Task: estimate the HSE06 result for Ba3Bi2As4 (space group C2/c) (on the lattice of Ba3Bi2P4) (remark: doubtful: the k-points may have missed a band edge, or a crossing of bands).
Answer: calculated bandgap 0.26 eV

Q: What does PBEsol give for Sr3Tl (space group P4/mmm)?
A: The elastic tensor component C33 is 24.65 GPa, the elastic tensor component C44 is 13.54 GPa and the polycrystalline longitudinal elastic wave velocity vl is 2.728 km/s.

Task: estimate the r²SCAN-L result for LuCoAl2 (space group Cmcm) (remark: doubtful: it includes the strain energy of another functional's geometry).
Answer: formation energy per atom -0.54 eV per atom

Task: estimate the HSE06+D3 result for Ga4TeS3 (space group Pm) (shear strain of +2.25% between the [100] and [010] directions).
Answer: mean distance to the closest neighbouring atom 2.374 Å, shortest center-to-vertex distance in the Te coordination polyhedron 2.589 Å and d_max from Te to its first coordination shell 2.611 Å

Q: What does HSE06 give for Sc3TiO (space group Pm-3m) (remark: not the ground state)?
A: The formation energy per atom is -1.20 eV per atom.

Q: What does BLYP give for IrIn2 (space group Fm-3m)?
A: The average volume per atom is 23.4 Å^3/atom.

Q: What does HSE06 give for Cd3Be2STe4 (space group Cm) (+4.5% shear strain between [010] and [100])?
A: The electron effective mass m* is 0.17 mₑ.

Task: estimate the r²SCAN+rVV10 result for Hf3PtS4Te4 (space group P2/m).
Answer: N(E) within ~0.4 eV of EF 0.259 states/eV per atom

Task: estimate the HSE06 result for Li3LuAs2 (space group P-3m1).
Answer: Debye temperature from elastic wave velocities 383.2 K

Task: estimate the rev-vdW-DF2 result for Hf2ZrSe4Te2 (space group Cm) (4 GPa).
Answer: average volume per atom 24.2 Å^3/atom

Task: estimate the revTPSS result for Mg2Y3 (space group P4/mmm) (3 GPa) (remark: doubtful).
Answer: refractive index at a wavelength of 193 nm 1.229

Task: estimate the MACE-MPA-0 (machine-learned potential) result for Mo2Co3Si4 (space group Imm2) (+1.2% biaxial strain in the (001) plane).
Answer: average volume per atom 14.2 Å^3/atom

Q: What does SCAN give for AuZn2Ga (space group P4/mmm)?
A: The N(E) within ~0.2 eV of EF is 0.256 states/eV per atom and the mean Fermi speed is 10.24 10⁵ m/s.

Task: estimate the DD-r²SCANH result for C14H4S12 (space group P-1).
Answer: calculated bandgap 2.96 eV

Task: estimate the r2SCAN result for SiSn (space group I-4m2).
Answer: N(E) within ~0.2 eV of EF 0.382 states/eV per atom and mean Fermi speed 12.77 10⁵ m/s

Task: estimate the HSE12s result for CrMn2AlB4 (space group Pmmm).
Answer: calculated bandgap 0.00 eV